| Formula | System | Functional | Remark | Result |
|---|---|---|---|---|
| SiGe (F-43m) at a substitutional Sb doping level of 7.3×10²⁰ cm⁻³ (Ge-site dopant fraction x = 3.12%) | ordered alloy, periodic array of neutral dopants, at the undoped r2SCAN lattice, no spin-orbit coupling | TASK on r²SCAN geometries | the same calculation in HSE06 missed its lab check | Fermi level position with respect to the valence band edge (E_F − E_v) 1.304 eV; electron Drude effective mass 0.351 m0; unscreened plasma frequency 1.70 eV |
| SnO₂:Cl (P42/mnm, 3.12% of the O sublattice, [Cl] = 1.7×10²¹ cm⁻³) | periodic array of neutral dopants, at the undoped r2SCAN lattice, site symmetry mm2, no spin-orbit coupling | r²SCAN | the same calculation in HSE06 missed its lab check; another form is close in energy, and other methods may prefer it | Fermi level position with respect to the valence band edge (E_F − E_v) 3.330 eV; absorption-edge blueshift 1.780 eV; electron Drude effective mass 0.468 m0; unscreened plasma frequency 2.25 eV |